Computed values

DFT-PBE gives CdSn3O4 (space group P4/mmm) (remark: doubtful) a lattice parameter c of 10.37 Å and a mean NN distance of 2.370 Å.
DFT-PBE predicts that ordered Mg₀.₅Zn₀.₅O (space group P4/mmm, tetragonal) (-1.5% (100) biaxial strain) has a lattice parameter c of 4.226 Å, a volumetric mass density of 5.199 g/cm3, a mean NN distance of 2.113 Å, a min. Zn–1NN distance of 2.113 Å, a largest Zn–ligand distance in the first coordination shell of 2.145 Å and a strain component in the direction normal to (100) of 1.014 %.
DFT-PBE predicts that MgMn₅S₃Se₃ (space group P3m1, trigonal) (+3% (101̄0) biaxial strain) has a lattice parameter c of 20.53 Å, a volumetric mass density of 3.509 g/cm3, a mean NN distance of 2.498 Å, a min. Mn–1NN distance of 2.440 Å, a largest Mn–ligand distance in the first coordination shell of 2.617 Å and a strain component in the direction normal to (101̄0) of -3.405 %.
DFT-PBEsol gives O₆SnSr₂Zr (space group I4/m, tetragonal) (-0.8% (100) biaxial strain) a lattice parameter c of 8.192 Å, a volumetric mass density of 5.972 g/cm3, a mean NN distance of 2.159 Å, a min. Sn–1NN distance of 2.040 Å, a largest Sn–ligand distance in the first coordination shell of 2.062 Å and a strain component in the direction normal to (100) of 0.642 %.
DFT (LDA) predicts that AlO₆Sc₂Y (space group P6̄m2, hexagonal) (under 16 GPa) (remark: doubtful) has a lattice parameter c of 11.23 Å.
DFT-PBEsol predicts that Cu₂La₂O₆Sr (space group I4/mmm, tetragonal) ([100] axis strained uniaxially by -1%) has a lattice parameter c of 19.75 Å, a volumetric mass density of 6.812 g/cm3, a mean NN distance of 2.112 Å, a min. O–1NN distance of 1.894 Å, a largest O–ligand distance in the first coordination shell of 2.310 Å and a mean lateral strain ε_lat of 0.263 %. When unstrained Cu2La2O6Sr (I4/mmm) is measured, a = 3.865, c = 19.941 Å.
DFT-PBEsol predicts that cinnabar-type mercury selenide (space group P3₁21, trigonal) (+3% (101̄0) biaxial strain) has a lattice parameter c of 9.981 Å, a volumetric mass density of 8.860 g/cm3, a mean NN distance of 2.542 Å, a min. Hg–1NN distance of 2.537 Å, a largest Hg–ligand distance in the first coordination shell of 2.562 Å and a strain component in the direction normal to (101̄0) of -2.778 %. Experiment gives unstrained HgSe (tiemannite, F-43m) a density of 8.266 g/cm³.
DFT-PBE gives PZT 50/50 (Pb₂ZrTiO₆) (space group Amm2, orthorhombic) (-0.75% (001) biaxial strain) (remark: doubtful) a lattice parameter c of 9.217 Å.